formula & space group & functional & remark & E$_{form}$ [eV/atom] \\
\hline
SnCdGe$_{2}$As$_{4}$ & Cm, no. 8 & WC & doubtful: it includes the strain energy of another functional's geometry & 0.19 \\